Pd3Cu3Au2 (space group Cmmm) (+2% biaxial strain in the (001) plane, other dimensions held) was studied in DFT (PBEsol), where its mean density of states in a window of roughly ±0.2 eV centred on EF equals 0.470 states/eV per atom, its strain energy equals 12.36 meV atom⁻¹ and its average in-plane stress (σxx + σyy)/2 (tensile > 0) equals 6.857 GPa.